First-principles data

Compound & Space group & Theory & Result \\
\hline
CuTaNbS$_4$ & #156 & r2SCAN+rVV10 & occupied S 3p band centre relative to E$_F$ -3.97 eV \\
LaBC & #19 & DFT-r2SCAN & occupied C 2p band centre relative to E$_F$ -4.25 eV \\